DD-PBE0 on HSE06 geometries gives the Ge–Li complex (Ge_{Ga}–Li_{Ga}) in wurtzite GaN (space group P6_3mc) (charge 0, spin 1/2, about Cs symmetry, nucleus: Ga with 4 N at 1.93 to 1.95 Å, 1.94 Å from the atom with the most spin) a quadrupole coupling eQVzz/h of ⁶⁹Ga of 13.8 MHz and a net spin on the atom (in its Voronoi cell) of -0.004 electrons.